Simulation summary

Calculations on tricarbonyl(1,3-cyclohexadiene)ruthenium adsorbed on a full inhibitor layer of aniline (bound by aniline → C6H6N* + ½ H2; 4.5 per nm²), less one molecule per cell, on bare TiN(100) slab (1.78 nm² supercell) with rev-vdW-DF2//r2SCAN+rVV10 (remark: not checked against measurements) yield a molecular adsorption energy (negative if bound) of -0.50 eV.
With transition-state theory on optB88-vdW//r2SCAN+rVV10, we obtain for the reaction O-[C2H6ClSi]* + HfCl4 → O-HfCl3* + [C2H6ClSi]Cl at a full inhibitor layer of dichlorodimethylsilane (bound by SiMe2Cl2 + H* → SiC2H6Cl* + HCl; 3.3 per nm²) on amorphous HfO2 with 6.7 OH/nm² (in-plane cell area 1.19 nm², pressure of the gas 10 Pa) (remark: not checked against measurements; from a constrained structure, not a true saddle; one patch of a glass that a learned potential made; with estimated vibrations) a log10 of the net rate per site in s⁻¹, ignoring competing reactions (150 °C) of -19.7, a log10 of the net rate per site in s⁻¹, ignoring competing reactions (250 °C) of -16.2 and a log10 of the net rate per site in s⁻¹, ignoring competing reactions (350 °C) of -13.8.
Calculations on the reaction [C4H9S]* + HfCl4 → Cl* + [C4H9S]HfCl3* at a full inhibitor layer of butanethiol (bound by BuSH → C4H9S* + ½ H2; 5.7 per nm²), less one molecule per cell, on O-precovered Ru(0001) (θ = 0.25 ML, hcp hollows, 2×2 structure) (1.76 nm² supercell) with r2SCAN+rVV10 (remark: the reference layer relaxed to a lower form) yield a Bader charge of the reacting Ru atom at the transition state of 0.14 e, a Bader charge of the reacting S atom at the transition state of -0.30 e, a Bader charge of the reacting Hf atom at the transition state of 2.44 e and a Bader charge of the reacting Cl atom at the transition state of -0.48 e.
With transition-state theory on r2SCAN+rVV10, we obtain for bis(ethylcyclopentadienyl)ruthenium adsorbed on a full inhibitor layer of (3-aminopropyl)triethoxysilane (bound by APTES + H* → SiC7H18NO2* + C2H6O; 0.7 per nm²) on methylated amorphous SiO2 with 2.8 Si-CH3/nm² and 1.4 OH/nm² (model of SiOCH) (1.45 nm² supercell) (remark: not checked against measurements; one patch of a glass that a learned potential made; the slab may have a lower form; with estimated vibrations) a Arrhenius activation energy of molecular desorption (250 °C) of 0.70 eV, a log10 of the prefactor of molecular desorption in s⁻¹ (250 °C) of 18.2, a log10 of the rate constant of molecular desorption in s⁻¹ (150 °C) of 9.9, a log10 of the rate constant of molecular desorption in s⁻¹ (250 °C) of 11.5 and a log10 of the rate constant of molecular desorption in s⁻¹ (350 °C) of 12.6.
With r2SCAN+rVV10, we obtain for the reaction HfCl4 → HfCl3* + Cl* at a full inhibitor layer of 1-hexene (bound by BuCHCH2 → C6H11* + ½ H2; 2.7 per nm²) on bare Cu(111) (1.48 nm² cell) (remark: the inhibitors move aside, over an unknown barrier) a Bader charge of the reacting Cu atom at the transition state of 0.05 e, a Bader charge of the reacting Hf atom at the transition state of 2.25 e and a Bader charge of the reacting Cl atom at the transition state of -0.62 e.
With optB88-vdW//r2SCAN+rVV10, we obtain for the reaction MoCl5 → MoCl4* + Cl* at a full inhibitor layer of octylphosphonic acid (bound by OctPO3H2 → PC8H18O3* + ½ H2; 5.4 per nm²), less one molecule per cell, on bare W(110) (1.48 nm² cell) (remark: not checked against measurements; includes a rearrangement of the surface; other bonds change too; the inhibitors move aside, over an unknown barrier; the reference layer relaxed to a lower form) a reaction energy (from the separated reactants to the adsorbed products) of -2.95 eV.